Computed values

When an O vacancy with added 2 H near the interface of amorphous Al2O3 on β-Ga2O3(-201) (1.1 Å into the β-Ga2O3 from interface 1) is calculated with HSE (remark: one site in one model; a metastable level; the passivant doesn't stay bonded at the defect; includes a wider rearrangement of the stack; this method missed its lab check), the E(+4/+3) − EV(β-Ga₂O₃) is 2.74 eV and the E(+3/+2) − EV(β-Ga₂O₃) is 2.37 eV. We ran HSE on an O vacancy near the interface of amorphous SiO2 on β-Ga2O3(-201) (1.4 Å into the amorphous SiO2 from interface 1, at a site bonded to 2 Si) (remark: one site in one model; not converged with the cell's size; this method missed its lab check) and found that its E(+2/0) − EV(β-Ga₂O₃) is 3.28 eV, its transition level below conduction band of β-Ga2O3 (+2/0) is 0.91 eV, its defect level (+2/0) above EV of a-SiO₂ is 4.10 eV and its (+2/0) charge transition level below the CBM of amorphous SiO₂ is 3.37 eV.